Simulation summary

Calculations on CH₃C(CH₂)CH₂ on the (110) surface of molybdenum with rev-vdW-DF2 yield a minimum bond length from adsorbed-species carbon to surface molybdenum of 2.17 Å, a minimum bond length from adsorbed-species hydrogen to surface molybdenum of 2.08 Å, a max. C-H bond length (adsorbate) of 1.16 Å and a maximum C-C bond length within the adsorbate of 1.50 Å.